Calculated properties

compound & system & functional & remark & result \\
\hline
loss of one V atom from V(SH) to give SH in the gas phase & - & B2GP-PLYP-D3(BJ)//ωB97X-D3(BJ) & not checked against measurements; a ground state's spin is unsure & dissociation energy at 0 K 2.98 eV \\
dried a-SiO2 substrate with strained Si exposed at the surface and free OH at 1.4 groups/nm² & tricarbonyl(trimethylenemethane)ruthenium adsorbed on a full inhibitor layer of aniline (bound by aniline → C6H6N* + H*; 1.4 per nm²), 1.45 nm² cell & transition-state theory on HSE06-D3(BJ)//r2SCAN+rVV10 & not checked against measurements; one patch of a glass that a learned potential made; the slab has a lower form; with estimated vibrations & Ea(molecular desorption, 250 °C) in the Arrhenius rate law 0.63 eV; log10 of the rate coefficient for molecular desorption in s⁻¹ at 150 °C 10.0; log10 of the rate coefficient for molecular desorption in s⁻¹ at 250 °C 11.5; log10 of the rate coefficient for molecular desorption in s⁻¹ at 350 °C 12.5 \\
monoclinic HfO2 & iridium at the hafnium position & G0W0@r2SCAN + r2SCAN relaxation energies & spin-orbit coupling matters here, and is left out; less sure for a partly filled d or f shell; the host's gap may be too narrow; not converged with the cell's size; not checked against measurements & trap level Et − Ev (+1/0) 1.77 eV; trap level Et − Ev (0/-1) 2.70 eV; trap level Et − Ev (-1/-3) 4.55 eV \\
tetragonal (P42/nmc) ZrO2 with Ga on 12.5% of the cation sites and compensating vacancies on 3.12% of the O sites & clamped to the polar phase's (111) plane at -2% biaxial strain, in its own lowest orientation, one quasi-random Zr28Ga4O62 cell & GGA-PBEsol & not checked against measurements; the tetragonal cell is distorted, and is tetragonal only on average & tr(ε∞)/3 5.37 \\
electron-induced heterolytic dissociation IrI(CO)2 → IrI(CO)⁻ + CO⁺ in the gas phase & - & r2SCAN-D4//ωB97X-D3(BJ) & not checked against measurements & thermodynamic threshold energy at 0 K 13.41 eV \\
elementary step CH3C* + * → CH3* + C* on Co(0001) & - & harmonic transition-state theory on optB88-vdW//rev-vdW-DF2 & the same calculation in rev-vdW-DF2 missed its lab check on barriers & log₁₀ of the forward rate constant kf (s⁻¹) at 200 °C -5.2; log₁₀ of the forward rate constant kf (s⁻¹) at 300 °C -2.0; log₁₀ of the forward rate constant kf (s⁻¹) at 400 °C 0.2; base-10 logarithm of the per-site reverse rate constant in s⁻¹ at 300 °C and unit coverages 5.0 \\
B3-type Al0.67Sc0.33N with Ga at 25% cation-site occupancy & stress-free, one quasi-random Al20Sc16Ga12N48 cell & HSE06 on r2SCAN+rVV10 geometries & not checked against measurements & valence-band-edge shift from the wurtzite phase, referenced to the anions -0.18 eV; E_CBM − E_CBM(wurtzite), aligned at the anions -0.56 eV \\
Ti in place of one Si atom 2.7 Å below the Si-terminated hexagonal MoSi2(10-11) surface & - & rev-vdW-DF2 & - & Ti height above the topmost atoms of the clean surface -2.73 Å; Ti off-centering distance 0.07 Å; shortest Ti–Mo distance 2.61 Å; shortest Ti–Si distance 2.64 Å; q_Bader(Ti) 1.12 e; Δr_max (host atoms) 0.14 Å \\
fcc Cu(001) / 4 atomic planes of rock-salt TiN(001) / fcc Cu(001) junction & listed from the bottom up, matched at 13:10:13 surface cells, strained by up to 2.4%, each crystal's close-packed rows turned from the last one's by 15° then 15° & r2SCAN + Landauer transport & this method missed its lab check on sharp joins of pure metals; an idealized interface & specific resistance (resistance × area) 2.15 fΩ m²; electron reflection coefficient R (mean) 70.3 %; Landauer conductance per unit cross-sectional area 0.3272 ×10¹⁵ S/m² \\
SiClI3 on Ni-terminated delta-Ni2Si(100) (axes b < a < c) & - & r2SCAN+rVV10//rev-vdW-DF2 & the same calculation in rev-vdW-DF2 missed its lab check on binding energies; some starts fell apart, so it may be short-lived & adsorption Gibbs free energy ΔG_ads(T, p) at T = 200 °C and p = 10 Pa, harmonic approximation -0.70 eV; adsorption Gibbs free energy ΔG_ads(T, p) at T = 300 °C and p = 10 Pa, harmonic approximation -0.42 eV; adsorption Gibbs free energy ΔG_ads(T, p) at T = 400 °C and p = 10 Pa, harmonic approximation -0.16 eV \\
anatase TiO2 with 2 Y for Ti and 1 O vacancy in 8 formula units & lowest arrangement found, stress-free, space group P1 & r2SCAN+rVV10 & not checked against measurements; the anatase cell is probably only metastable; the anatase cell is partly reconstructed & smallest unit-cell parameter 3.598 Å; median cell edge length 3.773 Å; length of the longest unit-cell vector 10.630 Å; volume per formula unit 35.92 Å³; maximum atomic displacement from ideal positions 1.55 Å \\
w-AlN:In with In at 33.3% of cation sites & (0001) film at 0% biaxial strain, one quasi-random Al32In16N48 cell & HSE06 on r2SCAN+rVV10 geometries & this method missed its lab check & calculated Eg (counting any defect levels) 3.23 eV \\